Calculated properties

Compound & System & Method & Remark & log10(reaction probability per collision from the gas) at 300 °C, site blocking by the layer ignored \\
\hline
reaction Si2Cl6* → 2 SiCl3* on Si-terminated PtSi(011) (axes b < a < c) precovered with 5.7 Cl per nm² & slab area 1.58 × 10⁻¹⁴ cm² per cell & harmonic transition-state theory on r2SCAN+rVV10//rev-vdW-DF2 & the same calculation in rev-vdW-DF2 missed its lab check on clean surfaces' barriers; the layer rearranges into a higher form than its reference, and a lower one may exist; a lower path, on which other bonds change too, may exist; may be too fast, as any rise to the separated fragments isn't counted & -37.4 \\
reaction MoO2(acac)2* → MoO2(CH3C(O)CC(CH3)O)(acac)* + H* on Mo(110) precovered with 9.1 NH per nm² & 1.75 nm² cell, acac: acetylacetonate & harmonic transition-state theory on optB88-vdW//rev-vdW-DF2 & the same calculation in rev-vdW-DF2 missed its lab check on clean surfaces' barriers; the layer has a lower arrangement that the search missed; the layer rearranges into a higher form than its reference, and a lower one may exist; any barrier to entering the layer is left out; may be too fast, as any rise to the separated fragments isn't counted & 0.0 \\